Calculated properties

cesium rubidium palladium selenide CsRbPdSe2 (space group C2/m); BEEF-vdW; E_f -0.9 eV/atom
LaPbO2Cl (space group P21/m); r2SCAN; E_f -2.6 eV/atom